## URuSb2 (P4/nmm)
r2SCAN meta-GGA results
bandwidth of hyperbolic dispersion: 0.00 eV